According to HSE06, a C vacancy near the interface of SiO2 on 4H-SiC(11-20) (3.8 Å into the 4H-SiC from interface 2, at a site bonded to 4 Si) (remark: one site in one model) has a net spin moment (charge state +1) of 1 μB, a shortest distance across the vacancy, Si-Si (charge state +1) of 3.02 Å and a largest Hirshfeld spin of one atom, on Si (charge state +1) of 0.20 μB.
At the HSE06 level, interstitial H near the a-SiO<sub>2</sub>/a-InGaZnO<sub>4</sub> interface (model 2) (0.9 Å into the amorphous SiO2 from interface 2, bonded to 1 O at charge +1, bonded to 1 Zn at charge -1) (remark: one site in one model; its depth differs with its charge) shows a net spin moment (charge state +1) of 0.00 μB, a length of the H atom's shortest bond, to O (charge state +1) of 0.967 Å and an intrinsic atomic orbital (IAO) charge of the H atom (charge state +1) of 0.35 e.